| crystal | symmetry | theory | swelling with the Li, against the emptied crystal [%] | mean voltage for removing all the Li [V] | mean binding energy of the Li [eV] | energy above rivals with all the Li removed [meV per atom] |
|---|---|---|---|---|---|---|
| Li10Fe6V(PO4)8 | P1 | r2SCAN+U | 4.0 | 4.11 | 4.11 | 174 |